1. phenylamine adsorbed on an unpassivated ruthenium (10-10) surface, non-dissociative adsorption, θ = 1.09 nm⁻²: r2SCAN+rVV10 shortest bond from adsorbate C to surface Ru 2.14 Å, shortest bond from adsorbate N to surface Ru 2.15 Å, largest change in C-C bond length on adsorption 0.084 Å, largest change in C-N bond length on adsorption 0.044 Å, largest change in C-H bond length on adsorption 0.031 Å